Simulation summary

When wurtzite AlN with Lu on 25% of the cation sites (stress-free, one quasi-random Al36Lu12N48 cell) is calculated with r2SCAN+rVV10, the mean Born effective charge of Al (perpendicular to c) is 2.61 e, the mean Born effective charge of Al (along c) is 2.72 e, the mean Born effective charge of Lu (perpendicular to c) is 2.85 e, the mean Born effective charge of Lu (along c) is 3.17 e, the mean Born effective charge of N (perpendicular to c) is -2.67 e and the mean Born effective charge of N (along c) is -2.83 e.

When the O-site N dopant in amorphous InGaZnO (In/Ga/Zn = 2/1/1) (EF = EC, relative to ½N2 and ½O2, O site with In neighbors at 2.10, 2.17, 2.19 and 2.38 Å in the pristine host) is calculated with HSE06 hybrid DFT (remark: a learned potential made the glass; not checked against measurements, and a related check on crystals missed; one site in one model), the formation energy (charge -1) is 3.59 eV.